At the r2SCAN+U+rVV10 level, TiO(NO3)2 (space group P21/m) shows a formation energy of -1.18 eV per atom.
At the r²SCAN level, NaCo9Si4 (space group I4/mcm) shows a bulk modulus of 178 GPa.
According to r²SCAN, ScCaCF (space group #10) (remark: the magnetic order is undecided) has a net magnetic moment of 0.02 μB per atom.
According to GGA-PBEsol, a FeLi2N2(1 1 0) slab (space group #72) has a surface energy of 0.82 J/m².
According to r2SCAN+U, FeSrSiO4 (space group #62) (remark: the magnetic order is undecided) has a net magnetic moment of 0.00 μB per atom.
At the r²SCAN level, CoHf2SrP4 (space group #11) shows a formation energy of -1.06 eV per atom.
At the r²SCAN level, Sc2CaSi2 (space group #127) shows a density of 2.86 g/cm³, an energy above competing phases of 98 meV/atom, a cohesive energy of 4.54 eV/atom and a states at Fermi level of 0.35 per eV per atom.
At the r2SCAN+rVV10 level, Sc2VTe5 (space group C2) shows a volume of 28.3 Å³ per atom.
At the r2SCAN+rVV10 level, CoAg4S3 (space group #14) shows a density of 7.03 g/cm³, an energy above competing phases of 74 meV/atom, a cohesive energy of 3.53 eV/atom and a states at Fermi level of 0.11 per eV per atom.
According to r²SCAN, a Cr9Cd3TeS15(0 1 0) slab (space group #6) (remark: may be polar) has a surface energy of 0.87 J/m².
At the r2SCAN+U level, TiSrBaF6 (space group #11) shows a largest atomic moment of 1.37 μB, a magnetisation of 0.00 T and a lead of parallel spins over the best other order of -2 meV per magnetic atom.
According to r²SCAN, Ga2MoB (space group #47) has a formation energy of -0.11 eV per atom.
At the r²SCAN level, AgMo6C (space group #107) (remark: the magnetic order is undecided) shows a largest atomic moment of 0.14 μB, a magnetisation of 0.01 T, a size of the spin polarisation at Fermi level of 2 % and a lead of parallel spins over the best other order of 1 meV per magnetic atom.
At the r²SCAN level, SnGe5Si (space group #82) shows a net magnetic moment of 0.00 μB per atom.
At the r²SCAN level, Ru2AuYO6 (space group #41) shows a theoretical band gap of 0.00 eV.
According to r2SCAN+rVV10, a SnS2(11-28) slab (space group #194) (remark: perhaps lowered by a distortion) has a surface energy of 0.28 J/m².